Computed values

| Compound | Space group | System | Method | Principal ¹⁴N hyperfine value (smallest in size) [MHz] | Principal ¹⁴N hyperfine value (middle in size) [MHz] | Principal ¹⁴N hyperfine value (largest in size) [MHz] | Core-polarization part of the isotropic ¹⁴N hyperfine coupling [MHz] |
|---|---|---|---|---|---|---|---|
| wurtzite AlN | P63mc | B on Al's site next to C on N's site, charge 0, spin 1/2, about C1 symmetry, nucleus: N with 4 Al at 1.89 to 1.91 Å, 3.03 Å from the atom with the most spin | HSE06 | 4.11 | 4.17 | 12.4 | -2.59 |